First-principles data

Task: estimate the r2SCAN+rVV10 result for V(110) on a LaAlO$_3$(10−14) substrate (remark: this method failed a lab check: a work of adhesion's change between two substrates).
Answer: work of separation W$_{sep}$ 2.38 J m-2, work of adhesion W$_{ad}$ (at most 2γ_metal) 2.38 J m-2 and Young contact angle θ$_Y$ 101 °

Q: What does r2SCAN with HSE06 band edges give for Si(001) covered by Y$_3$Si$_5$, with segregated Hf (remark: this method failed its lab check)?
A: The Schottky barrier Φ$_n$ is 0.26 eV and the Schottky barrier Φ$_p$ is 0.86 eV.

Q: What does r2SCAN+rVV10 give for a rhombohedral Bi$_2$Te$_2$Se(0001)/orthorhombic Bi$_2$O$_2$S(110) junction?
A: The work of separation W$_{sep}$ is 0.28 J m-2, the shortest interfacial contact distance is 3.24 Å and the interface dipole potential step ΔV is 0.05 eV.

Q: What does r2SCAN+rVV10 give for a hexagonal Ta$_2$AlC(0001)/orthorhombic SrSnO$_3$(001) junction (remark: this method failed a lab check: work of separation)?
A: The work of separation W$_{sep}$ is 3.95 J m-2.

Q: What does r2SCAN+rVV10 with HSE06 band edges give for RuAl(110) on LaPO4(001) (monazite structure)?
A: The Schottky barrier Φ$_n$ is 3.03 eV.

Q: What does r2SCAN+rVV10 give for Sb(0001) on a Sc-terminated ScB$_2$(0001) substrate?
A: The work of separation W$_{sep}$ is 1.55 J m-2, the Young contact angle θ$_Y$ is 0 ° and the vertical distance across the interface is 2.40 Å.

Task: estimate the r2SCAN+rVV10 with HSE06 band edges result for a film of cubic Mo$_3$Ga(100) on tetragonal PtS(101) (remark: this method failed a lab check: a barrier's change between two metals on one substrate).
Answer: Schottky barrier Φ$_n$ 0.68 eV and Schottky barrier Φ$_p$ 0.89 eV

Task: estimate the r2SCAN+rVV10 result for a hexagonal SrAg$_5$(10-10)/tetragonal ZnSnAs$_2$(101) junction.
Answer: shortest interfacial contact distance 2.61 Å and interface dipole potential step ΔV -1.49 eV